Relaxed structures from a DFT study of the reaction AlMe3 → AlMe2* + Me* (dissociative adsorption) on bare Re(0001)

They can include metastable forms and reference structures, such as a clean host or a free molecule. Learned potentials proposed many of the starting structures, and made any amorphous part.

A slab (AlC3H9Re64), relaxed in r2SCAN+rVV10 with the first 32 atoms held:
77
Lattice="11.006 0 0 -5.503 9.5315 0 0 0 25" pbc="T T F"
Re 0 1.589 6
Re 2.752 1.589 6
Re 5.503 1.589 6
Re 8.255 1.589 6
Re -1.376 3.971 6
Re 1.376 3.971 6
Re 4.127 3.971 6
Re 6.879 3.971 6
Re -2.752 6.354 6
Re 0 6.354 6
Re 2.752 6.354 6
Re 5.503 6.354 6
Re -4.127 8.737 6
Re -1.376 8.737 6
Re 1.376 8.737 6
Re 4.127 8.737 6
Re 1.376 0.794 8.226
Re 4.127 0.794 8.226
Re 6.879 0.794 8.226
Re 9.63 0.794 8.226
Re 0 3.177 8.226
Re 2.752 3.177 8.226
Re 5.503 3.177 8.226
Re 8.255 3.177 8.226
Re -1.376 5.56 8.226
Re 1.376 5.56 8.226
Re 4.127 5.56 8.226
Re 6.879 5.56 8.226
Re -2.752 7.943 8.226
Re 0 7.943 8.226
Re 2.752 7.943 8.226
Re 5.503 7.943 8.226
Re 0.007 1.585 10.522
Re 5.495 1.585 10.522
Re 8.255 1.589 10.508
Re -1.378 3.973 10.513
Re 1.383 3.967 10.522
Re 4.12 3.967 10.522
Re 6.88 3.973 10.513
Re -2.751 6.352 10.513
Re 0 6.355 10.508
Re 2.752 6.357 10.517
Re 5.503 6.355 10.508
Re -4.127 8.745 10.522
Re -1.376 8.746 10.522
Re 1.378 8.736 10.517
Re 4.125 8.736 10.517
Re 2.751 1.588 10.595
Re 6.905 0.801 12.589
Re 9.604 0.801 12.589
Re -0.018 3.187 12.585
Re 5.521 3.187 12.585
Re 8.255 3.186 12.613
Re -1.383 5.556 12.614
Re 1.357 5.579 12.589
Re 4.147 5.579 12.589
Re 6.886 5.556 12.613
Re -2.751 7.923 12.585
Re 0.007 7.917 12.59
Re 2.751 7.943 12.606
Re 5.496 7.917 12.589
Re 1.321 0.762 12.68
Re 4.182 0.763 12.681
Re 2.752 3.241 12.68
H 0.282 0.157 14.682
H 5.226 0.163 14.682
H 2.753 4.439 14.672
Al 2.751 1.588 14.758
C 1.074 0.624 15.298
C 4.426 0.619 15.295
C 2.752 3.523 15.294
H 4.958 1.346 15.918
H 0.534 1.352 15.911
H 1.854 3.631 15.911
H 3.65 3.629 15.912
H -4.067 9.331 15.921
H -1.44 9.321 15.91

A slab (AlC3H9Re64), relaxed in r2SCAN+rVV10 with the first 32 atoms held:
77
Lattice="11.006 0 0 -5.503 9.5315 0 0 0 25" pbc="T T F"
Re 0 1.589 6
Re 2.752 1.589 6
Re 5.503 1.589 6
Re 8.255 1.589 6
Re -1.376 3.971 6
Re 1.376 3.971 6
Re 4.127 3.971 6
Re 6.879 3.971 6
Re -2.752 6.354 6
Re 0 6.354 6
Re 2.752 6.354 6
Re 5.503 6.354 6
Re -4.127 8.737 6
Re -1.376 8.737 6
Re 1.376 8.737 6
Re 4.127 8.737 6
Re 1.376 0.794 8.226
Re 4.127 0.794 8.226
Re 6.879 0.794 8.226
Re 9.63 0.794 8.226
Re 0 3.177 8.226
Re 2.752 3.177 8.226
Re 5.503 3.177 8.226
Re 8.255 3.177 8.226
Re -1.376 5.56 8.226
Re 1.376 5.56 8.226
Re 4.127 5.56 8.226
Re 6.879 5.56 8.226
Re -2.752 7.943 8.226
Re 0 7.943 8.226
Re 2.752 7.943 8.226
Re 5.503 7.943 8.226
Re 0.005 1.588 10.51
Re 5.498 1.588 10.51
Re 8.254 1.587 10.507
Re -1.374 3.971 10.505
Re 1.38 3.974 10.517
Re 4.123 3.974 10.517
Re 6.877 3.971 10.505
Re -2.752 6.364 10.512
Re 0.006 6.353 10.514
Re 2.752 6.354 10.525
Re 5.497 6.353 10.514
Re 1.379 8.732 10.512
Re 4.124 8.732 10.511
Re 2.752 1.573 10.56
Re -4.112 8.743 10.558
Re -1.391 8.743 10.559
Re 6.902 0.797 12.586
Re 9.608 0.797 12.586
Re -0.011 3.197 12.591
Re 2.752 3.198 12.598
Re 5.514 3.197 12.591
Re 8.255 3.177 12.61
Re -1.368 5.541 12.586
Re 6.871 5.541 12.586
Re 1.38 5.559 12.613
Re 4.123 5.559 12.613
Re 0.022 7.929 12.587
Re 2.752 7.939 12.614
Re 5.48 7.93 12.586
Re 1.31 0.825 12.669
Re 4.193 0.825 12.67
Re -2.751 7.874 12.702
Al -2.752 9.519 14.701
H 0.286 1.314 14.762
H 5.218 1.312 14.756
C -2.752 7.473 15.123
H -3.647 6.859 15.225
H -1.861 6.853 15.222
C 1.06 0.811 15.369
C 4.442 0.815 15.365
H 0.519 0.024 15.904
H 4.981 0.029 15.904
H 1.392 1.586 16.068
H 4.111 1.595 16.059
H -2.748 8.042 16.086

A slab (AlC3H9Re64), relaxed in r2SCAN+rVV10 with the first 32 atoms held:
77
Lattice="11.006 0 0 -5.503 9.5315 0 0 0 25" pbc="T T F"
Re 0 1.589 6
Re 2.752 1.589 6
Re 5.503 1.589 6
Re 8.255 1.589 6
Re -1.376 3.971 6
Re 1.376 3.971 6
Re 4.127 3.971 6
Re 6.879 3.971 6
Re -2.752 6.354 6
Re 0 6.354 6
Re 2.752 6.354 6
Re 5.503 6.354 6
Re -4.127 8.737 6
Re -1.376 8.737 6
Re 1.376 8.737 6
Re 4.127 8.737 6
Re 1.376 0.794 8.226
Re 4.127 0.794 8.226
Re 6.879 0.794 8.226
Re 9.63 0.794 8.226
Re 0 3.177 8.226
Re 2.752 3.177 8.226
Re 5.503 3.177 8.226
Re 8.255 3.177 8.226
Re -1.376 5.56 8.226
Re 1.376 5.56 8.226
Re 4.127 5.56 8.226
Re 6.879 5.56 8.226
Re -2.752 7.943 8.226
Re 0 7.943 8.226
Re 2.752 7.943 8.226
Re 5.503 7.943 8.226
Re 0.012 1.58 10.528
Re 5.508 1.591 10.509
Re 8.253 1.588 10.514
Re -1.378 3.973 10.508
Re 1.389 3.967 10.528
Re 4.119 3.968 10.523
Re 6.881 3.971 10.517
Re -2.75 6.351 10.514
Re 0 6.355 10.514
Re 2.752 6.359 10.516
Re 5.502 6.354 10.506
Re -4.128 8.749 10.521
Re -1.373 8.733 10.508
Re 1.376 8.738 10.521
Re 4.124 8.735 10.518
Re 2.742 1.594 10.584
Re 4.179 0.763 12.606
Re 6.883 0.796 12.606
Re 9.608 0.802 12.586
Re -0.015 3.188 12.579
Re 5.514 3.179 12.597
Re 8.254 3.182 12.613
Re -1.381 5.559 12.613
Re 1.355 5.58 12.584
Re 4.148 5.577 12.591
Re 6.886 5.555 12.612
Re -2.748 7.933 12.589
Re 0.001 7.94 12.604
Re 2.75 7.942 12.609
Re 5.499 7.921 12.591
Re 1.334 0.759 12.719
Re 2.761 3.222 12.703
H 2.639 4.506 14.69
Al 2.757 1.564 14.787
H -0.159 0.652 14.985
C 0.924 0.583 15.105
C 2.658 3.545 15.231
H -4.343 9.115 15.473
H 1.747 3.574 15.841
H 5.054 1.02 15.885
H 3.54 3.616 15.875
H -1.453 9.1 15.866
C 4.031 0.653 15.987
H 1.066 1.266 15.971
H 3.707 0.869 17.014

A slab (AlC3H9Re64), relaxed in r2SCAN+rVV10 with the first 32 atoms held:
77
Lattice="11.006 0 0 -5.503 9.5315 0 0 0 25" pbc="T T F"
Re 0 1.589 6
Re 2.752 1.589 6
Re 5.503 1.589 6
Re 8.255 1.589 6
Re -1.376 3.971 6
Re 1.376 3.971 6
Re 4.127 3.971 6
Re 6.879 3.971 6
Re -2.752 6.354 6
Re 0 6.354 6
Re 2.752 6.354 6
Re 5.503 6.354 6
Re -4.127 8.737 6
Re -1.376 8.737 6
Re 1.376 8.737 6
Re 4.127 8.737 6
Re 1.376 0.794 8.226
Re 4.127 0.794 8.226
Re 6.879 0.794 8.226
Re 9.63 0.794 8.226
Re 0 3.177 8.226
Re 2.752 3.177 8.226
Re 5.503 3.177 8.226
Re 8.255 3.177 8.226
Re -1.376 5.56 8.226
Re 1.376 5.56 8.226
Re 4.127 5.56 8.226
Re 6.879 5.56 8.226
Re -2.752 7.943 8.226
Re 0 7.943 8.226
Re 2.752 7.943 8.226
Re 5.503 7.943 8.226
Re 2.762 1.58 10.526
Re 5.49 1.583 10.53
Re 8.256 1.587 10.517
Re -1.376 3.974 10.522
Re 1.374 3.971 10.509
Re 4.127 3.978 10.514
Re 6.878 3.972 10.513
Re -2.757 6.351 10.514
Re 0.003 6.352 10.509
Re 2.754 6.355 10.521
Re 5.503 6.353 10.525
Re -4.13 8.738 10.518
Re 1.38 8.737 10.518
Re 4.128 8.74 10.517
Re -0.003 1.588 10.552
Re -1.372 8.748 10.573
Re 1.397 0.771 12.631
Re 6.883 0.79 12.603
Re 9.595 0.771 12.644
Re -0.004 3.211 12.638
Re 2.751 3.208 12.572
Re 5.526 3.191 12.584
Re 8.236 3.184 12.6
Re -1.374 5.569 12.608
Re 1.37 5.561 12.601
Re 4.118 5.563 12.621
Re 6.893 5.568 12.615
Re -2.785 7.917 12.621
Re 0.043 7.902 12.631
Re 2.752 7.948 12.603
Re 5.504 7.919 12.597
Re 4.12 0.835 12.723
C -0.004 1.589 14.292
H 0.885 1.072 14.736
H 0 2.616 14.741
H 10.118 1.079 14.752
H 4.131 2.269 14.79
Al -1.28 8.793 14.784
C 4.156 1.265 15.227
H 3.274 1.21 15.879
H 5.058 1.253 15.852
H -1.371 6.774 16.353
C -1.303 7.854 16.493
H -0.386 8.065 17.053
H -2.147 8.175 17.111

A slab (AlC3H9Re64), relaxed in r2SCAN+rVV10 with the first 32 atoms held:
77
Lattice="11.006 0 0 -5.503 9.5315 0 0 0 25" pbc="T T F"
Re 0 1.589 6
Re 2.752 1.589 6
Re 5.503 1.589 6
Re 8.255 1.589 6
Re -1.376 3.971 6
Re 1.376 3.971 6
Re 4.127 3.971 6
Re 6.879 3.971 6
Re -2.752 6.354 6
Re 0 6.354 6
Re 2.752 6.354 6
Re 5.503 6.354 6
Re -4.127 8.737 6
Re -1.376 8.737 6
Re 1.376 8.737 6
Re 4.127 8.737 6
Re 1.376 0.794 8.226
Re 4.127 0.794 8.226
Re 6.879 0.794 8.226
Re 9.63 0.794 8.226
Re 0 3.177 8.226
Re 2.752 3.177 8.226
Re 5.503 3.177 8.226
Re 8.255 3.177 8.226
Re -1.376 5.56 8.226
Re 1.376 5.56 8.226
Re 4.127 5.56 8.226
Re 6.879 5.56 8.226
Re -2.752 7.943 8.226
Re 0 7.943 8.226
Re 2.752 7.943 8.226
Re 5.503 7.943 8.226
Re 0.002 1.589 10.516
Re 2.758 1.591 10.519
Re 8.255 1.589 10.506
Re -1.374 3.966 10.51
Re 1.379 3.973 10.517
Re 4.126 3.971 10.516
Re 6.875 3.974 10.514
Re -2.748 6.357 10.531
Re 2.754 6.351 10.513
Re 5.502 6.354 10.519
Re -4.134 8.739 10.509
Re 1.363 8.733 10.53
Re 4.133 8.736 10.511
Re 5.501 1.597 10.551
Re -0.005 6.366 10.552
Re -1.364 8.73 10.561
Re 1.381 0.792 12.601
Re 4.091 0.783 12.64
Re 6.913 0.794 12.617
Re 9.626 0.798 12.601
Re -0.003 3.171 12.615
Re 2.727 3.187 12.602
Re 5.5 3.222 12.632
Re 8.274 3.191 12.598
Re -1.392 5.513 12.63
Re 1.383 5.549 12.597
Re 4.127 5.558 12.598
Re 6.89 5.561 12.598
Re 2.776 7.947 12.582
Re 5.509 7.94 12.62
Re -2.796 7.963 12.624
Re 0.044 7.932 12.739
C 5.506 1.637 14.287
H 6.411 1.138 14.717
H 5.508 2.662 14.739
H 4.63 1.13 14.76
Al -1.401 7.153 14.756
H 1.404 8.307 14.875
C 0.445 7.935 15.239
H 0.701 7.037 15.818
H 0.072 8.699 15.933
H -3.303 6.523 16.35
C -2.263 6.826 16.478
H -1.745 6.028 17.019
H -2.239 7.72 17.108

A slab (AlC3H9Re64), relaxed in r2SCAN+rVV10 with the first 32 atoms held:
77
Lattice="11.006 0 0 -5.503 9.5315 0 0 0 25" pbc="T T F"
Re 0 1.589 6
Re 2.752 1.589 6
Re 5.503 1.589 6
Re 8.255 1.589 6
Re -1.376 3.971 6
Re 1.376 3.971 6
Re 4.127 3.971 6
Re 6.879 3.971 6
Re -2.752 6.354 6
Re 0 6.354 6
Re 2.752 6.354 6
Re 5.503 6.354 6
Re -4.127 8.737 6
Re -1.376 8.737 6
Re 1.376 8.737 6
Re 4.127 8.737 6
Re 1.376 0.794 8.226
Re 4.127 0.794 8.226
Re 6.879 0.794 8.226
Re 9.63 0.794 8.226
Re 0 3.177 8.226
Re 2.752 3.177 8.226
Re 5.503 3.177 8.226
Re 8.255 3.177 8.226
Re -1.376 5.56 8.226
Re 1.376 5.56 8.226
Re 4.127 5.56 8.226
Re 6.879 5.56 8.226
Re -2.752 7.943 8.226
Re 0 7.943 8.226
Re 2.752 7.943 8.226
Re 5.503 7.943 8.226
Re -0.006 1.584 10.516
Re 5.495 1.585 10.533
Re 8.255 1.585 10.521
Re -1.379 3.971 10.51
Re 1.386 3.963 10.519
Re 6.885 3.975 10.503
Re -2.753 6.357 10.516
Re -0.001 6.36 10.51
Re 2.755 6.36 10.516
Re 5.495 6.356 10.518
Re -4.132 8.738 10.514
Re 1.38 8.738 10.514
Re 4.128 8.738 10.52
Re 2.76 1.599 10.552
Re 4.117 3.965 10.556
Re -1.375 8.738 10.556
Re 1.35 0.786 12.586
Re 6.893 0.803 12.593
Re 9.629 0.782 12.617
Re -0.02 3.18 12.585
Re 5.562 3.192 12.611
Re 8.243 3.178 12.615
Re -1.378 5.536 12.594
Re 1.364 5.578 12.581
Re 4.138 5.571 12.616
Re 6.878 5.56 12.602
Re -2.78 7.921 12.64
Re 0.029 7.923 12.644
Re 2.749 7.94 12.6
Re 5.507 7.94 12.607
Re 4.132 0.81 12.688
Re 2.698 3.194 12.715
C -1.374 8.645 14.295
H 4.127 0.167 14.713
Al 4.184 2.727 14.777
H 1.36 3.721 14.815
H -2.263 8.156 14.766
H -0.483 8.163 14.769
C 2.293 3.348 15.246
H 2.01 2.483 15.859
H 2.637 4.159 15.903
H 6.077 1.984 16.348
C 5.068 2.377 16.485
H 4.497 1.66 17.083
H 5.143 3.297 17.073

A slab (AlC3H9Re64), relaxed in r2SCAN+rVV10 with the first 32 atoms held:
77
Lattice="11.006 0 0 -5.503 9.5315 0 0 0 25" pbc="T T F"
Re 0 1.589 6
Re 2.752 1.589 6
Re 5.503 1.589 6
Re 8.254 1.589 6
Re -1.376 3.971 6
Re 1.376 3.971 6
Re 4.127 3.971 6
Re 6.879 3.971 6
Re -2.752 6.354 6
Re 0 6.354 6
Re 2.752 6.354 6
Re 5.503 6.354 6
Re -4.127 8.737 6
Re -1.376 8.737 6
Re 1.376 8.737 6
Re 4.127 8.737 6
Re 1.376 0.794 8.226
Re 4.127 0.794 8.226
Re 6.879 0.794 8.226
Re 9.63 0.794 8.226
Re 0 3.177 8.226
Re 2.752 3.177 8.226
Re 5.503 3.177 8.226
Re 8.254 3.177 8.226
Re -1.376 5.56 8.226
Re 1.376 5.56 8.226
Re 4.127 5.56 8.226
Re 6.879 5.56 8.226
Re -2.752 7.943 8.226
Re 0 7.943 8.226
Re 2.752 7.943 8.226
Re 5.503 7.943 8.226
Re 0.002 1.584 10.511
Re 5.492 1.585 10.546
Re 8.257 1.59 10.499
Re -1.377 3.974 10.511
Re 1.377 3.972 10.512
Re 4.131 3.974 10.514
Re 6.871 3.973 10.52
Re -2.757 6.354 10.515
Re 2.756 6.357 10.514
Re 5.503 6.354 10.515
Re -4.129 8.732 10.515
Re 1.368 8.729 10.549
Re 4.125 8.729 10.521
Re 2.751 1.585 10.556
Re -0.003 6.355 10.555
Re -1.369 8.741 10.555
Re 1.339 0.779 12.641
Re 6.944 0.832 12.606
Re 9.627 0.792 12.605
Re -0.025 3.162 12.576
Re 2.74 3.213 12.637
Re 5.516 3.182 12.607
Re 8.252 3.175 12.605
Re -1.407 5.534 12.64
Re 1.402 5.531 12.636
Re 4.118 5.554 12.591
Re 6.873 5.563 12.601
Re -2.769 7.932 12.591
Re 5.504 7.935 12.601
Re 2.763 7.95 12.61
Re 4.128 0.787 12.713
Re -0.006 7.945 12.713
C 2.632 1.656 14.301
C -0.005 6.213 14.3
Al 5.776 0.149 14.714
H 1.746 1.133 14.747
H 3.524 1.121 14.746
H -0.901 5.706 14.744
H -0.022 7.252 14.747
H 2.655 2.67 14.771
H 0.885 5.726 14.77
C 5.645 0.07 16.66
H -0.659 8.932 16.983
H 5.442 1.059 17.079
H 1.077 9.244 17.098
